DFT results

* YPd₂Mg₃ (P6/mmm): HSE06 K0 71 GPa
* AlAgF₆ (R-3): r²SCAN (remark: doubtful: a missing or small moment may come from starting with too little spin, or none) N(E) within ~0.2 eV of EF 1.315 states/eV per atom
* Zr₂Ti₂C₃ (C2/m): SCAN+rVV10 N(E) within ~0.2 eV of EF 0.386 states/eV per atom
* La₅As₄Bi (I4/mmm), uniaxial strain ε = -2% along [110]: r²SCAN cell length a 4.417 Å, unit-cell edge length c 31.50 Å, ρ_calc 6.504 g/cm^3, average nearest-neighbor distance 3.071 Å, minimum first-shell distance around Bi 3.087 Å, maximum first-shell Bi–neighbour separation r_max 3.297 Å
* Ba4Ti3O10 (I4/mmm): MACE-MPA-0 (machine-learned potential) formation energy per atom -3.17 eV per atom
* NbWB₂ (P-1): r²SCAN N(E) within ~0.4 eV of EF 0.340 states/eV per atom, energy relative to the Amm2 ordering 3.480 meV per atom
* Ga₄AsTe₃ (Cmmm): PET-OMAD-S (machine-learned potential) average volume per atom 22.9 A^3/atom
* NbPt2SSe5 (P3m1): r2SCAN-L N(E) within ~0.2 eV of EF 0.290 states/eV per atom